## FeNiB (Amm2)
PBE results
density of states within about 0.4 eV of the Fermi level: 0.820 states/eV per atom
spin polarisation near the Fermi level: -31.07 %
largest spin moment on one atom: 1.896 μB

## SnSi<sub>5</sub> (No. 156)
r2SCAN results
lowest optical phonon at the zone centre (negative if imaginary): 72.32 cm⁻¹

## Pb<sub>9</sub>TiO<sub>11</sub> (No. 75), -2.25% (001) biaxial strain
PBE+D3(BJ) results
lattice constant a: 8.874 Å
lattice constant c: 4.974 Å
density: 8.854 g/cm³
mean distance to the nearest neighbour: 2.194 Å
shortest distance from Pb to its first shell of neighbours: 2.305 Å
longest distance from Pb to its first shell of neighbours: 2.407 Å

## ZrPI, free-standing 2D crystal, biaxially strained in plane by +1%
PBEsol results
mean distance to the nearest neighbour: 2.694 Å
height between the outermost atoms: 3.213 Å
shortest distance from P to its first shell of neighbours: 2.524 Å
longest distance from P to its first shell of neighbours: 2.524 Å